Calculated properties

| crystal | space group | system | functional | remark | result |
|---|---|---|---|---|---|
| amorphous InGaO_x (In/Ga = 1/2) | - | In atom (neighbours O at 2.09, 2.10, 2.13, 2.30 and 2.38 Å; H at 1.81 Å; nearest metal Ga at 3.00 Å; 1.81 Å from the defect) at interstitial H (charge -1; as H on metal; nearest metals In at 1.8 Å, Ga at 1.9 Å, Ga at 2.6 Å, In at 2.7 Å and Ga at 3.2 Å) | DFT (r2SCAN) | such values missed their lab check, which had only other elements; a learned potential made the glass; usually not the lowest form at this charge | ¹¹⁵In NQCC (C_Q) -283 MHz; asymmetry parameter of the nuclear quadrupole interaction 0.35 |
| HfZrO4 | Pc | Rh on Hf's site, net spin 1 μB at charge -2 and 0 μB at charge -3, in a metastable form at charge -2 | HISS | the host also self-traps holes; such values missed their lab check | luminescence band width at 0 K for capture of a hole by the defect with charge -3 0.52 eV |
| β-CSi | - | Si-site Cr, total spin moment of 1 μB in the +1 charge state and 2 μB in the 0 charge state | DFT (r2SCAN) | - | configuration coordinate displacement ΔQ for the +1/0 transition 0.52 amu^½ Å; maximum atomic displacement between charge states +1 and 0 0.05 Å |
| reaction Ir(CH2CHCHCH2)(Cp)* → Ir(CH2CHCHCH2)* + (Cp)* on Ir(100) | - | - | RPBE//rev-vdW-DF2 | no saddle was found on the path; the reactant is unbound in this method, so this means little | activation energy along the proposed path, from the adsorbed reactant 0.24 eV |
| a bilayer of SnSSe (S-Sn-Se from the bottom) on HfSe2 with its upper layer shifted 7/12 of the cell's long diagonal from AbC CbA stacking | - | sites lettered from the bottom, anions in capitals, strained to a common lattice, AbC AcB is at 1/3 | r²SCAN+rVV10 | not checked against measurements | ΔE vs. AbC AcB stacking 14.89 meV per unit cell; spacing of the atomic planes bounding the van der Waals gap 3.188 Å; out-of-plane potential difference (top minus bottom, in vacuum) 232.9 mV |
| the transition state of the gas-phase protolysis SiH2ClOCH3 + CH3OH → SiH2(OCH3)2 + HCl | - | singlet path | ωB97X-D3(BJ) | - | unsigned imaginary frequency ν_i 94 cm-1; total Hirshfeld charge of the reactant 1 fragment -0.26 e |
| O interstitial near the amorphous Al2O3/amorphous InGa3Zn2O8 interface | - | 0.2 Å from interface 1 in a-InGa3Zn2O8, bonded to 1 O for q = +2 and to 2 Ga + 2 Zn for q = -2, E_F at the VBM of a-InGa3Zn2O8, relative to O2 molecules | DFT (r2SCAN) | one site in one model; includes a wider rearrangement of the stack; not checked against measurements | E_form(q = +2) -0.06 eV; E_form(q = +1) 0.22 eV |
| GeO2 on (001)-oriented Ge | - | Ge atom (bonded to 3 Ge at 2.46 to 2.52 Å; 0.0 Å from the defect's centre; 0.6 Å into the Ge from the interface) at a Ge dangling bond (backed by three Ge) (charge -1; 0.6 Å into the Ge from the interface) in a stack | HSE06 ΔSCF | atoms' shifts narrowly missed their lab check; one small model of the interface | ΔE_B(Ge 2p) referenced to the mean E_B inside the Ge without the defect -1.12 eV |
| the reaction Zr(CH3CH(CH2)CH3)CpCl2* → Zr(CH3C(CH2)CH3)CpCl2* + H* on Al-terminated D023-ZrAl3(110) | - | - | r²SCAN+rVV10//rev-vdW-DF2 | the same calculation in rev-vdW-DF2 missed its lab check; the barrier may be too low, as DFT didn't follow the whole path | forward activation barrier from the adsorbed reactant 0.54 eV |
| Zn adatom on Mo(110) precovered with 14.3 Zn atoms per nm² | - | lateral cell area: 1.75 nm² | RPBE//rev-vdW-DF2 | the same calculation in rev-vdW-DF2 missed its lab check on clean surfaces; the clean surface's cell may differ in width | change in adsorption energy relative to the clean surface (positive = weaker binding) 0.83 eV |
| solid Fe(tmeda)(C6H14N3)2 (C6H14N3 has SMILES CC[N-]N=NC(C)(C)C) | - | molecular crystal, space group Pna21, 4 formula units per primitive cell, an ordered model of a disordered crystal | rev-vdW-DF2 | - | average Fe-N bond distance 2.186 Å; shortest nonbonded H...H distance between molecules 2.13 Å; shortest intermolecular C···H distance 2.81 Å; shortest nonbonded C...C distance between molecules 3.56 Å |
| Ti(CH3)2Cp2 adsorbed on N/Ti-terminated TiN(100) | - | - | optB88-vdW//rev-vdW-DF2 | the same calculation in rev-vdW-DF2 missed its lab check on binding energies | ΔG_ads (harmonic approximation, 200 °C, 10 Pa) 0.27 eV; ΔG_ads (harmonic approximation, 300 °C, 10 Pa) 0.54 eV; ΔG_ads (harmonic approximation, 400 °C, 10 Pa) 0.80 eV |
| AlH(CH3) adsorbed on (110)-oriented, Al/Ni-terminated NiAl after prior adsorption of 3.2 CH2CHCH2 per nm² | - | lateral cell area: 0.94 nm² | rev-vdW-DF2 | - | shortest adsorbate-to-substrate Al–Ni bond distance 2.32 Å; shortest bond between an Al atom of the adsorbate and an Al atom of the surface 2.79 Å; shortest adsorbate-to-substrate H–Ni bond distance 1.58 Å; length of the Al–C bond in the adsorbed state 1.97 Å; length of the C–H bond in the adsorbed state 1.10 Å; length of the Al–H bond in the adsorbed state 1.82 Å |
| amorphous GaZnO_x (Ga/Zn = 5/1) | - | Ga atom (bonded to 5 O; 2.52 Å from the defect) at interstitial H (charge -1; as H on metal; nearest metals Ga at 1.6 Å, Ga at 2.1 Å, Ga at 2.5 Å, Ga at 3.0 Å and Ga at 3.7 Å) | DFT (r2SCAN) | such values missed their lab check; a learned potential made the glass; usually not the lowest form at this charge; includes a lasting rearrangement of the glass | ⁷¹Ga QCC (C_Q) -12.3 MHz; asymmetry parameter of the nuclear quadrupole interaction 0.40 |
| zincite (OZn) | - | pair made of Zn-site Mg and Zn-site Cu, charge 0, spin 1/2, about C1 symmetry, nucleus: O with 1 Cu at 1.89 Å and 3 Zn at 1.99 Å, 1.89 Å from the atom with the most spin | hybrid DFT (HSE06) | - | ¹⁷O isotropic hyperfine coupling constant -39.4 MHz; A_dip(¹⁷O) (A∥ = A_iso + 2A_dip) -17.0 MHz; ¹⁷O nuclear quadrupole coupling e²Qq/h -1.83 MHz; nuclear quadrupole coupling asymmetry η 0.04; Voronoi atomic spin population ρ 0.096 electrons; s contribution to the site's PAW-sphere spin magnetisation 0.005 electrons |
| monoclinic HfO2 | - | pair made of a Cu interstitial and Hf-site Sr, most stable configuration of each charge state | DD-r²SCAN | not checked against measurements | (+1/0) defect level above the top of the valence band 1.45 eV; pressure coefficient of ε(+1/0) − E_V 2 meV/GPa; pressure coefficient of the (+1/0) transition level relative to the conduction band, as depth below the CBM 5 meV/GPa |
| wurtzite AlN | P63mc | pair made of N-site O and Al-site Ge, charge -1, spin 1/2, about C1 symmetry, nucleus: Al with 4 N at 1.87 to 1.90 Å, 5.04 Å from the atom with the most spin | PBEsol on HSE06 geometries | this charge is never the stable one | quadrupole coupling constant C_Q(²⁷Al) 2.55 MHz; Voronoi atomic spin population ρ 0.006 electrons |
| gaseous W(NH2NH)Br4 | - | - | ωB97X-D3(BJ) | - | μ 5.01 D |
| amorphous Ga-Zn oxide (Ga:Zn = 1:1) | - | O atom (bonded to 2 Ga and 1 Zn; 3.16 Å from the defect) at interstitial H (charge -1; as a hydroxyl; nearest metals Zn at 2.5 Å, Zn at 2.6 Å, Zn at 3.0 Å, Ga at 3.0 Å and Zn at 3.2 Å) | DFT (r2SCAN) | such values missed their lab check; a learned potential made the glass; metals trap two of the electrons | ¹⁷O C_Q 5.94 MHz; asymmetry parameter of the nuclear quadrupole interaction 0.19 |
| reaction Co(CH2CHCH2)(CO)3* + H* → Co(CO)3* + CH3CHCH2* on Si-terminated CoSi2(111) precovered with 8.1 H per nm² | - | lateral cell area: 1.49 nm² | harmonic transition-state theory on r²SCAN+rVV10//rev-vdW-DF2 | the same calculation in rev-vdW-DF2 missed its lab check on clean surfaces' barriers; the layer has a lower arrangement that the search missed; the barrier may be far too high, as the path may not begin at the reactant's lowest pose; only an estimate, as no saddle converged; may be too fast, as any rise to the separated fragments isn't counted | log10(k_f/s⁻¹) at 200 °C, per site at unit coverages -4.4; log10(k_f/s⁻¹) at 300 °C, per site at unit coverages -1.3; log10(k_f/s⁻¹) at 400 °C, per site at unit coverages 0.9 |
| adsorbed MoF6 on tetragonal MoSi2(112) (Si termination, 6.5 Cl/nm² preadsorbed) | - | lateral cell area: 1.24 nm² | r²SCAN+rVV10//rev-vdW-DF2 | the same calculation in rev-vdW-DF2 missed its lab check on clean surfaces; the surface itself rearranges; the layer rearranges into a higher form than its reference, and a lower one may exist; a ligand has nearly left the adsorbed molecule; may include a further rebuilding of the surface | change in adsorption energy relative to the clean surface (positive = weaker binding) 1.70 eV |
| amorphous multicomponent oxide with In, Ga and Zn cations in a mole ratio of 4:2:3 | - | O atom (bonded to 2 In, 1 Ga and 1 Zn; 3.54 Å from the defect) at interstitial H (charge +1; as a hydroxyl; nearest metals In at 2.6 Å, In at 2.7 Å, In at 2.8 Å, In at 2.9 Å and Ga at 3.1 Å) | HSE06 on r²SCAN geometries | such values missed their lab check; a learned potential made the glass | ¹⁷O C_Q -3.37 MHz |
| zinc-blende GeSi | F-43m | Cr on Ge's site, ordered model, charge -1, 3 unpaired electrons, no free-carrier scattering, 1e20 defects/cm³, 300 K, relaxation-time approximation | HSE06 (partly with r²SCAN force constants) + T-matrix and Boltzmann transport | the same calculation in r2SCAN missed its lab check on dopants that give free carriers; leaves out scattering by the defect's spin or reorientation; rough, as its electronic state depends on the k-points; the real, disordered material conducts heat much less well; rough, as an atom is too loosely held to be harmonic | 50% accumulation frequency of the lattice thermal conductivity 3.5 THz; MFP at the 50% point of the phonon thermal conductivity accumulation function 46 nm |
| amorphous Ga-Zn oxide (Ga:Zn = 1:2) | - | Ga atom (bonded to 4 O; 3.89 Å from the defect) at interstitial H (charge -1; as H on metal; nearest metals Ga at 1.6 Å, Zn at 2.9 Å, Zn at 3.1 Å, Ga at 3.2 Å and Zn at 3.4 Å) | LAK on r²SCAN geometries | such values missed their lab check; a learned potential made the glass; usually not the lowest form at this charge | ⁷¹Ga QCC (C_Q) 21.0 MHz |
| clausthalite (PbSe) | - | Ru interstitial | hybrid DFT (HSE06) | a lower state may be missing; spin-orbit coupling matters here, and is left out; less sure for a partly filled d or f shell; this method missed its lab check | (+1/0) defect level above the top of the valence band 0.70 eV; (+1/0) defect level below the bottom of the conduction band 0.02 eV |
| TiAl3 | I4/mmm | dissolved Y, rich limits set by the pure elements or spontaneous vacancies, ignoring other compounds | DFT (r2SCAN) | this method missed its lab check | activation energy for Al-vacancy-mediated diffusion at equilibrium under Ti-rich conditions, referenced to the most stable site 3.11 eV; Al-rich equilibrium activation enthalpy of diffusion via V_Al, with its most stable site as the zero of energy 5.70 eV |
| bare anatase TiO2(001) | - | etch step HBr(g) → Br (on 1 Ti) + H (on 1 O), with the surface's Ti-O parted (HBr splitting its H-Br bond, starting over Ti and O), 1.28 nm² cell | r²SCAN+rVV10 | not checked against measurements; no saddle was found; the surface is metastable, as it has a lower form | barrier height measured from the initial state of the reaction path 0.00 eV |
| MgO | Fm-3m | Mn on Mg's site, charge +2, spin 3/2, about Oh symmetry, nucleus: Mn with 6 O at 1.93 Å, part of the defect and with the most spin | DD-PBE0 on HSE06 geometries | transition-metal guests' couplings missed their lab check; the orbital term is left out, and may be large | ⁵⁵Mn isotropic hyperfine coupling constant -125 MHz; ⁵⁵Mn anisotropic hyperfine coupling b (A∥ = a + 2b) 0.00 MHz |
| Si–C bond scission by water in the low-k SiOCH cluster model Si(OH)3–CH3 under aqueous conditions | - | no further explicit solvent waters, etchant at 1 M, direct pathway, no adduct | ωB97M-V/SMD//B3LYP-D4 | this method missed its lab check | Gibbs free energy of the reactant complex relative to the separated reactants at 25 °C 9.1 kJ mol⁻¹; Gibbs energy of the transition state relative to the separated reactants (Si-O forming, Si-C breaking and H transfer, 25 °C) 210.5 kJ mol⁻¹; ΔG of the product complex vs. separated reactants (25 °C) -76.8 kJ mol⁻¹ |
| α-Al2O3 | R-3c | pair made of a H interstitial and Al-site Si, total spin moment of 0 μB in the +2 charge state and 1 μB in the +1 charge state | hybrid DFT (HSE06) | it has rearranged away from the named sites; one charge is never the lowest (negative U); the pair isn't bound at some charges | (+2/+1) defect level above the top of the valence band 5.81 eV; (+2/+1) defect level below the bottom of the conduction band 2.30 eV |
| InN(0001) surface with spectator H adatoms away from the reaction site | - | reaction N2H4(g) + CH3* → N2H3* + CH4(g) (exchange with a surface group; the molecule's H atom bonds to the surface group's C atom, and the rest of the molecule stays on the surface) at a surface In atom, 3/4 ML H, with an H-terminated In neighbour, 1.30 nm² supercell | RPBE//r²SCAN+rVV10 | not checked against measurements | activation energy with respect to the adsorbed reactant 1.37 eV; transition-state energy relative to the separated reactants 0.55 eV; reverse barrier from the adsorbed products 0.59 eV |
| 2H-MoSe2:Br (P63/mmc, [Br] = 6.7×10²⁰ cm⁻³, 2.08% of Se sites) | - | layered bulk crystal, periodic neutral dopants, pristine r2SCAN+rVV10 cell, no SOC | TASK on r²SCAN+rVV10 geometries | not checked against measurements; its carriers are neither clearly free nor bound | CB velocity ratio (doped/undoped, corrected for zone folding, at the E_F expected for 1 e⁻ per dopant) 1.02; conduction-band unfolding weight at the nominal Fermi energy for one electron per impurity 81 %; Br character of the CB (at E_F for 1 e⁻ per dopant) 0.8 %; wavefunction weight of the undoped conduction band on the replaced atom, at the nominal Fermi level for one electron per impurity atom 0.5 % |